DFT results

formula; symmetry; experiment; functional; result
Mn3CoB4; Pm; -; DFT (r2SCAN); "crystallographic density Dx 6.79 g/cc; energy above the convex hull of competing phases 38 meV/atom; crystal binding energy relative to isolated atoms 5.28 eV per atom; total density of states (TDOS) at EF 0.32 per eV per atom"
AgSb2F12; P-1; -; r2SCAN+rVV10; "crystallographic density Dx 4.69 g/cc; energy above the convex hull of competing phases -20 meV/atom; crystal binding energy relative to isolated atoms 3.52 eV per atom"
LiCa2Si2; C2/m; -; DFT (r2SCAN); "crystallographic density Dx 2.12 g/cc; energy above the convex hull of competing phases 36 meV/atom; crystal binding energy relative to isolated atoms 3.50 eV per atom; total density of states (TDOS) at EF 0.38 per eV per atom"
Co3In2Sn2; Immm; -; DFT (r2SCAN); "crystallographic density Dx 9.07 g/cc; energy above the convex hull of competing phases 125 meV/atom; crystal binding energy relative to isolated atoms 3.52 eV per atom; total density of states (TDOS) at EF 0.39 per eV per atom"
CdGeP2 chalcopyrite; -; density = 4.48 g/cm³ (chalcopyrite); DFT (r2SCAN); "crystallographic density Dx 4.56 g/cc; energy above the convex hull of competing phases -18 meV/atom; crystal binding energy relative to isolated atoms 3.10 eV per atom"
HfMnGe; P-62m; -; DFT (r2SCAN); "crystallographic density Dx 10.23 g/cc; energy above the convex hull of competing phases -129 meV/atom; crystal binding energy relative to isolated atoms 5.12 eV per atom; total density of states (TDOS) at EF 0.39 per eV per atom"
rock-salt YS; Fm-3m; density = 4.92 g/cm³ (cubic); DFT (r2SCAN); "crystallographic density Dx 4.76 g/cc; crystal binding energy relative to isolated atoms 5.79 eV per atom; total density of states (TDOS) at EF 0.449 per eV per atom"
Y2VO5; C2/c; -; r2SCAN+U; "crystallographic density Dx 4.57 g/cc; energy above the convex hull of competing phases 68 meV/atom"
SrIrF6; R-3; -; DFT (r2SCAN); "crystallographic density Dx 5.12 g/cc; energy above the convex hull of competing phases 34 meV/atom; crystal binding energy relative to isolated atoms 4.42 eV per atom"
Co3PdTe8; C2/m; -; r2SCAN+rVV10; "crystallographic density Dx 7.79 g/cc; energy above the convex hull of competing phases 18 meV/atom; crystal binding energy relative to isolated atoms 3.47 eV per atom; total density of states (TDOS) at EF 0.39 per eV per atom"
Fe2TiGa; Fm-3m; -; OFR2; "crystallographic density Dx 7.96 g/cc; total density of states (TDOS) at EF 0.84 per eV per atom"
YScSi2O7; P2/c; -; DFT (r2SCAN); "crystallographic density Dx 3.72 g/cc; energy above the convex hull of competing phases 8 meV/atom; crystal binding energy relative to isolated atoms 6.86 eV per atom"